monoclinic chromium difluoride in No. 14; r²SCAN+U (remark: without LO-TO splitting); highest-frequency Γ mode without LO–TO splitting 519 cm-1